Relaxed structures from a DFT study of interstitial O near the interface of amorphous HfO2 on amorphous InGaZnO4

They can include metastable forms and reference structures, such as a clean host or a free molecule. Learned potentials proposed many of the starting structures, and made any amorphous part.

A periodic cell (Ga20Hf40In20O161Zn20), relaxed in r2SCAN:
261
Lattice="11 0 0 0 11 0 0 0 26.3517" pbc="T T T"
O 6.066 8.356 0.136
In 1.849 9.258 0.159
O 5.283 0.003 0.427
O 5.07 4.15 0.586
In 9.394 2.163 0.849
Ga 0.905 4.302 0.753
O 3.517 8.184 0.814
Zn 5.259 2.041 0.978
O 10.466 5.605 0.999
O 0.35 7.944 1.034
O 7.638 9.707 1.59
O 7.286 5.55 1.705
Zn 7.099 7.593 1.683
In 4.867 9.567 1.84
In 9.762 9.625 1.829
O 0.817 10.268 1.784
In 1.915 1.021 1.887
O 1.973 5.42 1.927
Zn 7.27 0.557 2.059
O 0.88 2.889 2.058
O 3.697 2.076 2.241
O 6.709 2.43 2.304
O 8.955 7.497 2.343
Zn 5.97 4.259 2.411
Ga 9.029 5.504 2.357
Ga 0.619 6.71 2.392
O 9.302 0.79 2.545
In 3.539 6.77 2.617
O 9.252 3.63 2.675
Zn 2.982 3.763 2.831
O 5.43 7.753 2.834
O 3.211 10.377 2.887
O 1.808 7.804 3.284
O 4.51 4.925 3.44
O 5.861 10.877 3.407
Ga 1.537 9.637 3.598
O 10.507 5.886 3.684
Zn 4.203 0.887 3.766
Zn 8.002 2.587 3.823
In 0.157 3.827 3.836
O 10.411 9.375 3.928
O 1.233 0.638 4.081
In 9.245 7.656 4.535
In 10.19 0.464 4.574
O 2.072 4.048 4.568
O 7.788 6.024 4.578
In 5.925 7.225 4.793
Ga 6.878 10.417 4.84
O 3.74 6.872 4.904
O 7.398 8.707 4.989
O 8.182 0.736 5.206
O 10.27 2.64 5.246
O 6.802 3.236 5.196
O 3.74 1.712 5.437
In 3.727 4.814 5.531
O 2.073 9.463 5.466
Ga 7.314 4.828 5.897
In 2.013 0.635 6.104
Zn 5.409 2.167 6.135
Ga 3.035 8.043 6.108
O 6.004 0.099 6.334
O 5.686 5.658 6.3
O 9.98 7.551 6.501
O 10.964 10.782 6.493
O 4.798 8.486 6.697
Zn 0.443 8.838 6.781
Ga 10.659 3.076 6.987
Ga 7.752 1.016 7.073
O 0.112 4.791 7.447
O 8.365 4.923 7.423
O 1.89 7.439 7.393
Ga 4.898 10.158 7.474
O 1.014 1.935 7.647
O 3.353 4.513 7.561
Ga 9.795 6.12 7.596
Zn 5.561 6.981 7.744
O 3.161 10.733 7.72
O 6.459 2.231 7.769
O 9.198 2.193 7.779
Zn 1.798 5.616 8.067
O 8.461 10.619 8.06
In 10.403 0.404 8.442
O 7.206 7.289 8.694
O 0.615 9.546 8.836
In 7.808 3.477 8.939
O 5.752 10.405 9.061
Zn 2.042 2.268 9.195
Ga 4.227 4.531 9.268
O 4.527 6.444 9.268
O 10.27 6.699 9.339
In 7.575 9.21 9.26
Ga 2.397 10.003 9.262
Zn 5.522 1.391 9.46
O 3.944 2.679 9.571
O 6.112 4.481 10.02
O 3.655 8.899 10.004
O 2.414 5.392 10.104
Ga 10.91 8.351 10.078
O 2.175 0.462 10.31
O 7.195 1.97 10.312
O 10.108 0.93 10.415
Ga 3.16 7.139 10.539
O 9.059 3.972 10.579
In 6.342 6.602 10.559
O 9.284 9.054 10.608
Ga 9.651 5.7 10.777
O 1.345 2.75 10.97
O 1.403 7.906 11.081
O 6.506 8.779 11.102
Ga 4.931 9.841 11.104
O 5.079 0.669 11.323
In 8.331 0.646 11.377
Zn 0.659 0.6 11.568
In 3.406 1.833 11.594
Ga 1.714 4.412 11.634
O 8.195 6.43 11.616
Zn 6.755 3.32 11.723
O 0.019 5.23 11.907
O 4.548 6.747 11.882
O 3.497 3.916 12.152
In 9.883 3.228 12.435
In 8.577 8.44 12.549
O 0.291 9.951 12.581
O 4.227 9.412 12.78
O 7.944 2.163 12.908
Ga 4.464 5.23 12.887
Ga 1.057 8.322 12.968
O 8.111 10.499 13.048
O 6.185 4.523 13.143
O 10.779 1.547 13.196
O 2.659 1.003 13.342
O 10.389 7.481 13.36
O 2.012 6.689 13.461
Zn 5.507 8.237 13.478
O 1.173 3.912 13.585
Zn 7.767 5.781 13.69
O 7.206 7.607 13.828
O 9.392 4.599 13.973
Zn 10.257 10.715 13.959
Hf 0.222 5.718 14.127
Zn 3.284 10.303 14.163
Hf 1.426 2.116 14.453
Hf 7.437 0.977 14.639
O 4.255 5.515 14.717
O 1.843 8.85 14.75
O 5.665 2.266 15.058
Hf 2.978 7.121 15.28
O 4.691 8.21 15.312
Hf 5.673 4.241 15.389
O 8.983 10.899 15.419
O 0.675 0.323 15.536
O 8.439 2.367 15.734
O 7.343 5.206 15.652
O 6.085 10.839 15.714
O 2.883 2.627 15.823
O 0.097 2.816 15.91
O 1.643 5.632 15.85
O 10.196 6.028 15.904
O 3.365 10.716 16.071
Hf 9.18 4.284 16.188
Hf 4.509 1.277 16.497
Hf 10.021 1.184 16.598
Hf 1.283 9.724 16.706
Hf 5.788 9.062 16.769
O 7.482 8.111 16.894
O 2.377 7.844 17.145
O 10.78 8.269 17.123
O 5.381 4.294 17.331
Hf 1.749 3.375 17.44
Hf 0.582 6.419 17.455
O 10.864 4.346 17.645
O 10.42 10.607 17.849
O 8.289 4.644 17.947
O 5.058 7.407 17.912
O 5.804 1.464 18.024
Hf 9.005 8.791 18.1
O 3.44 2.308 18.249
Hf 6.696 6.107 18.152
O 9.308 2.019 18.307
O 2.209 10.247 18.349
O 5.066 9.915 18.543
O 1.002 1.949 18.557
O 2.095 5.147 18.563
O 7.915 10.434 18.576
Hf 3.505 8.489 19.029
Hf 5.181 3.228 19.139
O 8.083 7.202 19.152
Hf 9.794 3.835 19.307
O 10.578 6.099 19.328
Hf 9.57 0.466 19.644
Hf 2.506 0.857 19.632
Hf 6.254 0.247 19.743
O 5.819 5.293 19.713
O 1.622 7.762 19.696
O 9.938 8.852 19.953
O 6.822 2.508 20.099
O 4.512 1.294 20.347
Hf 1.38 5.755 20.384
O 8.584 4.828 20.53
O 0.426 0.195 20.575
O 2.949 9.947 20.611
O 0.413 4.02 20.718
O 4.199 7.565 20.671
O 9.611 2.248 20.775
O 4.106 3.862 20.781
Hf 9.207 6.755 20.87
O 8.044 0.147 20.957
Hf 0.712 9.162 21.017
O 2.214 1.989 21.335
O 5.9 9.902 21.437
Hf 4.651 5.72 21.63
Hf 7.515 3.52 21.698
O 0.117 7.011 21.743
O 7.828 7.832 21.847
Hf 0.327 2.225 21.868
O 2.499 5.921 22.071
Hf 4.079 2.329 22.254
O 6.492 5.179 22.31
Hf 4.086 9.261 22.278
Hf 7.731 9.78 22.447
O 10.077 9.499 22.521
O 2.01 8.72 22.587
O 6.146 2.32 22.735
O 4.008 0.256 22.831
O 8.983 5.646 22.858
O 5.003 7.396 23.114
O 8.656 2.901 23.241
O 4.181 4.274 23.26
O 0.579 0.768 23.407
Hf 1.369 7.006 23.382
O 0.326 3.35 23.537
Hf 7.318 6.654 23.577
O 8.576 0.108 23.937
O 3.103 2.122 24.18
O 7.386 8.615 24.184
Hf 10.406 10.358 24.319
O 6.224 10.949 24.328
Hf 9.623 4.384 24.376
Hf 7.286 1.796 24.459
O 3.939 9.33 24.536
O 0.089 5.963 24.613
O 0.572 8.597 24.839
Hf 4.225 0.36 24.858
Hf 1.1 2.01 24.998
O 5.985 5.964 24.979
O 2.691 6.795 24.954
Hf 4.021 3.853 25.191
Hf 4.671 7.514 25.24
O 5.367 2.208 25.299
O 8.568 6.161 25.306
O 8.098 3.452 25.609
O 3.457 5.873 25.78
Hf 7.28 9.925 25.82
O 10.741 0.773 25.891
Hf 10.185 7.241 25.894
O 9.313 9.203 25.94
O 10.672 3.354 25.979
O 2.423 0.359 26.075
O 2.21 3.495 26.05
O 7.843 0.924 26.349
Zn 6.915 4.86 26.26

A periodic cell (Ga20Hf40In20O161Zn20, charge -2), relaxed in r2SCAN:
261
Lattice="11 0 0 0 11 0 0 0 26.3517" pbc="T T T"
O 6.116 8.369 0.037
O 7.909 1.044 0.067
O 1.234 6.683 0.278
Ga 1.118 4.82 0.4
O 4.312 5.75 0.431
O 5.091 0.113 0.483
In 1.592 8.939 0.476
O 3.536 8.349 0.634
In 9.654 2.308 0.917
Zn 5.16 2.037 0.96
O 10.093 5.707 0.989
O 10.653 8.181 1.294
O 7.546 9.809 1.496
O 7.088 5.46 1.636
Zn 6.878 7.516 1.6
In 1.887 1 1.833
In 4.832 9.595 1.854
O 0.732 10.296 1.856
Zn 7.217 0.667 1.991
O 0.557 2.578 2.007
In 9.55 9.72 2.035
O 3.641 2.123 2.233
O 1.7 5.1 2.211
In 3.479 6.579 2.168
Ga 0.446 6.725 2.239
O 6.507 2.446 2.385
Ga 8.838 5.584 2.394
O 8.504 7.489 2.584
O 9.16 0.873 2.689
O 9.127 3.708 2.681
Zn 6.009 4.249 2.661
O 5.235 7.725 2.782
O 1.836 7.849 2.855
O 3.181 10.402 2.896
Zn 2.904 3.69 2.982
O 5.854 10.864 3.419
O 4.442 4.896 3.473
In 0.122 3.885 3.644
Ga 1.532 9.611 3.59
Zn 4.2 0.904 3.736
O 10.416 5.982 3.675
Zn 8.046 2.507 3.808
O 10.274 9.367 4.042
O 1.217 0.564 4.144
In 10.178 0.486 4.623
O 7.618 5.919 4.566
In 9.078 7.622 4.603
O 1.948 3.853 4.709
In 5.731 7.102 4.699
Ga 6.813 10.345 4.873
O 3.569 6.799 4.962
O 7.184 8.601 5.103
O 10.217 2.69 5.156
O 6.802 3.148 5.178
O 8.156 0.614 5.288
O 3.728 1.683 5.432
O 1.96 9.337 5.448
In 3.57 4.784 5.578
Ga 7.21 4.756 5.912
In 1.988 0.63 6.101
Zn 5.404 2.114 6.106
Ga 2.941 7.973 6.182
O 5.57 5.561 6.322
O 5.946 0.06 6.367
O 10.938 10.791 6.546
O 9.865 7.556 6.551
O 4.684 8.44 6.762
Zn 0.346 8.838 6.757
Ga 10.643 3.089 6.889
Ga 7.723 0.986 7.091
O 8.273 4.919 7.431
O 0.025 4.787 7.48
O 1.78 7.443 7.494
Ga 4.835 10.116 7.486
O 0.988 1.967 7.621
O 3.229 4.485 7.624
Ga 9.707 6.109 7.62
O 9.185 2.201 7.74
Zn 5.546 6.945 7.71
O 3.097 10.703 7.705
O 6.431 2.212 7.768
Zn 1.698 5.612 8.13
O 8.429 10.656 8.168
In 10.389 0.451 8.465
O 7.179 7.268 8.686
In 7.796 3.454 8.926
O 0.551 9.567 8.867
O 5.696 10.379 9.075
Zn 2.024 2.308 9.16
Ga 4.19 4.53 9.271
O 4.502 6.435 9.264
In 7.536 9.186 9.262
Ga 2.338 9.99 9.257
Zn 5.506 1.379 9.448
O 10.218 6.693 9.36
O 3.932 2.672 9.568
O 6.087 4.47 10.017
O 3.605 8.896 10.004
O 2.392 5.393 10.142
Ga 10.868 8.351 10.083
O 2.153 0.472 10.286
O 7.178 1.956 10.302
O 10.094 0.981 10.44
Ga 3.137 7.135 10.539
O 9 3.973 10.602
In 6.317 6.582 10.55
O 9.244 9.058 10.625
Ga 9.618 5.692 10.8
O 1.343 2.762 10.955
O 1.367 7.896 11.073
O 6.467 8.752 11.097
Ga 4.905 9.837 11.075
O 5.064 0.663 11.319
In 8.31 0.624 11.359
Zn 0.66 0.618 11.566
In 3.393 1.832 11.568
O 8.166 6.434 11.633
Zn 6.769 3.327 11.705
Ga 1.707 4.409 11.662
O 10.994 5.209 11.912
O 4.535 6.739 11.882
O 3.498 3.902 12.162
In 9.869 3.209 12.432
O 0.272 9.944 12.547
In 8.563 8.441 12.565
O 4.211 9.405 12.758
O 7.942 2.152 12.892
Ga 4.469 5.218 12.885
Ga 1.051 8.32 12.954
O 8.031 10.488 13.024
O 6.192 4.519 13.133
O 10.792 1.552 13.202
O 2.641 1.003 13.314
O 2.008 6.682 13.431
O 10.382 7.482 13.362
Zn 5.504 8.242 13.456
O 1.182 3.914 13.59
Zn 7.761 5.779 13.706
O 7.2 7.612 13.853
O 9.394 4.588 13.972
Zn 10.308 10.713 13.96
Hf 0.221 5.718 14.125
Zn 3.291 10.314 14.143
Hf 1.449 2.119 14.466
Hf 7.432 0.956 14.616
O 4.267 5.514 14.712
O 1.85 8.852 14.715
O 5.665 2.247 15.051
Hf 2.991 7.134 15.252
O 4.708 8.219 15.3
Hf 5.675 4.225 15.392
O 8.99 10.871 15.37
O 0.691 0.317 15.496
O 8.439 2.343 15.714
O 7.354 5.183 15.65
O 6.103 10.815 15.703
O 2.9 2.627 15.83
O 1.652 5.652 15.812
O 0.098 2.791 15.916
O 10.201 6.007 15.903
O 3.356 10.74 16.035
Hf 9.204 4.252 16.186
Hf 4.545 1.255 16.518
Hf 10.017 1.151 16.563
Hf 1.319 9.737 16.707
Hf 5.866 9.017 16.755
O 7.54 8.016 16.91
O 2.412 7.853 17.112
O 10.816 8.254 17.107
O 5.39 4.26 17.317
Hf 0.609 6.409 17.44
Hf 1.791 3.357 17.474
O 10.901 4.33 17.644
O 10.525 10.601 17.784
O 8.317 4.597 17.932
O 5.111 7.39 17.875
O 5.886 1.462 18.011
Hf 6.777 6.098 18.135
Hf 9.058 8.736 18.131
O 3.495 2.265 18.242
O 9.344 1.948 18.293
O 2.277 10.268 18.326
O 2.127 5.152 18.535
O 5.125 9.912 18.479
O 7.976 10.382 18.507
O 1.045 1.983 18.635
Hf 3.564 8.496 18.994
Hf 5.255 3.202 19.146
O 8.138 7.177 19.2
Hf 9.862 3.724 19.297
O 10.596 6.154 19.289
Hf 9.725 0.375 19.64
Hf 6.349 0.241 19.727
Hf 2.594 0.833 19.674
O 5.861 5.285 19.668
O 1.677 7.782 19.656
O 10.003 9.043 19.938
O 6.873 2.497 20.161
O 4.594 1.252 20.341
Hf 1.391 5.776 20.364
O 8.639 4.727 20.476
O 0.584 0.166 20.594
O 4.277 7.578 20.615
O 3.042 9.918 20.584
O 0.435 4.041 20.698
O 9.761 2.157 20.755
O 4.184 3.812 20.752
O 8.136 0.164 20.879
Hf 9.277 6.617 20.915
Hf 0.822 9.123 21.038
O 2.312 2.008 21.348
O 6.023 9.912 21.397
Hf 4.676 5.708 21.564
O 0.171 7.045 21.707
Hf 7.557 3.543 21.759
O 7.99 7.824 21.844
Hf 0.436 2.203 21.888
O 2.552 5.933 21.958
O 6.518 5.202 22.247
Hf 4.231 9.222 22.241
Hf 4.173 2.31 22.311
Hf 7.964 9.785 22.377
O 2.108 8.688 22.575
O 10.123 9.608 22.561
O 4.051 0.209 22.82
O 8.93 5.568 22.783
O 6.194 2.405 22.863
O 5.14 7.355 23.026
O 4.197 4.281 23.156
O 8.725 2.888 23.263
O 0.689 0.84 23.458
O 0.434 3.409 23.489
Hf 7.242 6.735 23.513
Hf 1.561 6.973 23.467
O 8.511 0.132 23.972
O 7.2 8.779 24.025
O 3.319 2.131 24.245
Hf 9.748 4.411 24.309
O 0.028 6.051 24.418
O 4.015 9.241 24.443
Hf 10.443 10.453 24.404
O 6.097 0.324 24.602
Hf 7.342 1.963 24.613
O 3.047 6.314 24.576
Hf 4.077 0.214 24.883
O 5.902 5.812 24.886
O 0.634 8.703 24.915
Hf 1.266 2.139 25.046
Hf 4.141 4.356 25.13
O 8.493 6.327 25.181
Hf 4.588 7.43 25.323
O 5.648 3.053 25.715
O 8.372 3.546 25.66
O 9.249 9.246 25.735
Hf 7.302 10.006 25.741
O 10.718 0.985 25.841
O 10.931 3.605 25.938
Hf 10.179 7.278 25.876
O 2.426 3.716 26.009
O 2.355 0.524 26.077
Zn 7.101 4.931 26.154

A periodic cell (Ga20Hf40In20O161Zn20), relaxed in r2SCAN:
261
Lattice="11 0 0 0 11 0 0 0 26.3517" pbc="T T T"
O 7.856 1.04 0.031
O 6.041 8.348 0.11
In 1.754 9.322 0.217
O 5.221 0.033 0.403
O 4.702 5.328 0.528
Ga 0.933 4.376 0.714
O 3.43 8.168 0.692
In 9.514 2.2 0.867
O 10.334 5.657 0.888
Zn 5.316 1.978 1.014
O 0.167 8.046 1.072
O 7.61 9.775 1.516
O 7.227 5.469 1.74
Zn 7.008 7.545 1.651
O 1.791 5.567 1.848
In 4.889 9.557 1.798
In 9.699 9.624 1.842
O 0.755 10.341 1.788
In 1.907 1.062 1.882
O 0.825 2.878 1.952
O 4.433 4.984 1.955
Zn 7.312 0.61 2.093
O 3.74 2.007 2.196
O 6.71 2.469 2.345
Ga 9.008 5.518 2.289
Ga 0.513 6.799 2.388
O 8.82 7.504 2.356
In 3.437 6.823 2.476
O 9.303 0.836 2.571
O 9.299 3.656 2.616
O 5.365 7.751 2.823
O 3.193 10.333 2.801
Zn 6.139 4.279 2.864
Zn 3.311 3.613 3.102
O 1.768 7.854 3.241
O 5.87 10.844 3.367
Ga 1.513 9.672 3.58
O 10.44 5.918 3.653
Zn 4.182 0.778 3.774
Zn 8.178 2.556 3.824
In 0.216 3.867 3.752
O 10.372 9.357 3.907
O 1.248 0.627 4.064
O 4.917 3.886 4.339
O 2.109 4.188 4.469
In 9.185 7.635 4.536
In 10.212 0.443 4.58
O 7.69 5.992 4.559
O 3.738 6.734 4.771
In 5.883 7.233 4.809
Ga 6.882 10.4 4.821
O 7.37 8.684 4.987
O 8.218 0.661 5.176
O 10.369 2.644 5.18
O 3.732 1.556 5.448
O 7.268 3.113 5.41
O 2.064 9.434 5.42
In 3.672 4.811 5.726
Zn 5.439 2.369 5.826
Ga 7.299 4.844 5.952
Ga 3.009 7.972 5.967
In 1.993 0.614 6.123
O 5.998 0.125 6.269
O 5.686 5.698 6.387
O 9.954 7.558 6.491
O 10.973 10.761 6.486
O 4.752 8.483 6.579
Zn 0.451 8.814 6.774
Ga 10.639 3.092 6.946
Ga 7.673 1.125 6.986
O 1.886 7.376 7.278
O 0.085 4.804 7.428
Ga 4.86 10.19 7.368
O 8.325 5.002 7.493
O 0.976 1.943 7.643
Ga 9.781 6.141 7.607
O 9.166 2.237 7.728
O 6.341 2.293 7.713
O 3.242 4.487 7.684
O 3.122 10.696 7.706
Zn 5.513 7.057 7.77
O 8.388 10.716 8.03
Zn 1.725 5.646 8.159
In 10.346 0.424 8.407
O 7.166 7.357 8.697
O 0.597 9.536 8.814
In 7.752 3.485 8.905
O 5.678 10.401 8.987
Zn 2.007 2.302 9.188
In 7.53 9.286 9.222
Ga 4.197 4.55 9.339
O 4.486 6.47 9.287
O 10.281 6.702 9.348
Ga 2.373 10.015 9.262
Zn 5.478 1.398 9.381
O 3.909 2.695 9.604
O 3.616 8.911 10.028
O 6.075 4.517 10.053
Ga 10.879 8.379 10.081
O 2.381 5.426 10.161
O 2.144 0.481 10.297
O 7.145 1.984 10.27
O 10.073 0.945 10.389
O 8.979 3.991 10.592
In 6.327 6.648 10.551
Ga 3.135 7.164 10.585
O 9.249 9.082 10.58
Ga 9.615 5.708 10.774
O 1.318 2.77 10.976
O 1.366 7.928 11.091
O 6.488 8.826 11.092
Ga 4.9 9.86 11.095
O 5.065 0.677 11.282
In 8.284 0.675 11.34
Zn 0.624 0.636 11.546
In 3.395 1.84 11.582
O 8.174 6.466 11.615
Zn 6.757 3.369 11.692
Ga 1.689 4.42 11.674
O 10.97 5.223 11.919
O 4.546 6.773 11.907
O 3.489 3.928 12.162
In 9.84 3.249 12.438
In 8.55 8.472 12.524
O 0.264 9.975 12.563
O 4.209 9.433 12.779
O 7.908 2.184 12.884
Ga 4.468 5.237 12.888
Ga 1.027 8.347 12.968
O 8.091 10.532 13.022
O 10.753 1.575 13.194
O 6.193 4.548 13.161
O 2.64 1.028 13.336
O 1.988 6.703 13.448
O 10.362 7.504 13.366
Zn 5.491 8.255 13.467
O 1.159 3.936 13.602
Zn 7.757 5.823 13.72
O 7.2 7.65 13.839
Zn 10.22 10.737 13.928
O 9.362 4.615 13.994
Hf 0.196 5.743 14.129
Zn 3.262 10.326 14.15
Hf 1.405 2.128 14.452
Hf 7.408 0.988 14.615
O 4.244 5.519 14.72
O 1.827 8.863 14.741
O 5.641 2.267 15.046
Hf 2.97 7.132 15.26
O 4.689 8.219 15.309
Hf 5.671 4.247 15.379
O 8.948 10.897 15.396
O 0.653 0.328 15.52
O 8.412 2.373 15.719
O 7.329 5.237 15.704
O 6.074 10.837 15.704
O 2.857 2.624 15.833
O 1.63 5.659 15.833
O 0.07 2.808 15.923
O 10.182 6.029 15.92
O 3.338 10.734 16.055
Hf 9.181 4.277 16.196
Hf 4.503 1.274 16.495
Hf 9.989 1.167 16.573
Hf 1.285 9.739 16.696
Hf 5.82 9.047 16.752
O 7.5 8.057 16.921
O 2.386 7.853 17.132
O 10.791 8.266 17.133
O 5.36 4.271 17.312
Hf 1.749 3.361 17.462
Hf 0.592 6.418 17.452
O 10.871 4.346 17.651
O 10.452 10.607 17.828
O 5.072 7.403 17.887
O 5.831 1.462 18.012
O 8.297 4.618 17.97
Hf 6.743 6.115 18.11
Hf 9.026 8.756 18.133
O 3.451 2.276 18.243
O 9.316 1.998 18.301
O 2.233 10.253 18.337
O 5.086 9.913 18.512
O 1.008 1.968 18.625
O 2.099 5.146 18.555
O 7.942 10.405 18.561
Hf 3.525 8.491 18.983
Hf 5.207 3.215 19.109
O 8.105 7.178 19.184
Hf 9.811 3.805 19.307
O 10.577 6.112 19.331
Hf 9.638 0.44 19.633
Hf 2.526 0.839 19.642
Hf 6.291 0.243 19.725
O 5.835 5.289 19.671
O 1.646 7.761 19.683
O 9.963 8.877 19.98
O 6.825 2.497 20.133
O 4.534 1.263 20.345
Hf 1.377 5.759 20.382
O 0.475 0.161 20.597
O 8.628 4.796 20.563
O 4.25 7.589 20.633
O 2.963 9.919 20.603
O 4.123 3.835 20.723
O 0.423 4.021 20.719
O 9.655 2.218 20.768
O 8.085 0.167 20.921
Hf 9.252 6.719 20.911
Hf 0.776 9.108 21.041
O 2.243 1.985 21.346
O 5.957 9.922 21.424
Hf 4.67 5.707 21.527
Hf 7.516 3.522 21.711
O 0.164 7.011 21.768
Hf 0.358 2.226 21.86
O 7.864 7.827 21.857
O 2.55 5.924 21.999
Hf 4.106 2.316 22.241
Hf 4.154 9.235 22.219
O 6.493 5.2 22.27
Hf 7.866 9.787 22.398
O 2.077 8.662 22.602
O 10.052 9.536 22.56
O 3.995 0.228 22.818
O 6.136 2.396 22.824
O 8.941 5.681 22.884
O 4.15 4.27 23.131
O 5.047 7.4 23.079
O 8.672 2.915 23.259
O 0.608 0.813 23.432
O 0.363 3.392 23.508
Hf 7.219 6.717 23.539
Hf 1.546 6.939 23.474
O 8.514 0.11 23.985
O 7.21 8.739 24.111
O 3.24 2.16 24.231
Hf 9.663 4.419 24.345
Hf 10.392 10.417 24.354
O 6.13 0.248 24.482
O 3.945 9.296 24.515
Hf 7.268 1.978 24.564
O 0.071 6.028 24.591
Hf 4.139 0.303 24.84
O 2.97 6.311 24.797
O 5.792 5.81 24.89
O 0.617 8.63 24.872
Hf 1.169 2.083 24.991
Hf 4.031 4.191 25.074
Hf 4.565 7.484 25.237
O 8.421 6.349 25.28
O 5.511 2.827 25.608
O 8.189 3.613 25.619
Hf 10.122 7.29 25.848
Hf 7.244 10.017 25.776
O 10.759 0.849 25.883
O 10.745 3.404 25.932
O 9.274 9.259 25.866
O 2.276 3.678 25.97
O 2.386 0.398 26.068
Zn 6.946 4.985 26.247
